Simulation summary

r²SCAN predicts that NaLiPb2Te3 [R3m] has an energy above competing phases of 46 meV/atom.
r²SCAN predicts that orthorhombic Ca6Y2NiGe (calcium yttrium nickel germanide) [No. 38] has a density of 2.64 g/cm³, an energy above competing phases of 44 meV/atom, a cohesive energy of 3.19 eV/atom and a states at Fermi level of 0.52 per eV per atom.
r2SCAN+rVV10 predicts that rhombohedral BaMg2RhH8 (barium magnesium rhodium hydride) [No. 166] has a width of the clear window above the lowest plasmon of 0.00 eV, a width of the hyperbolic range of photon energy of 0.00 eV, a chroma C* of 41, a lightness L* of 54, a redness a* of -25 and a yellowness b* of 33.
optB86b-vdW predicts that orthorhombic Te2I [No. 47] has an energy of formation of 0.04 eV/atom.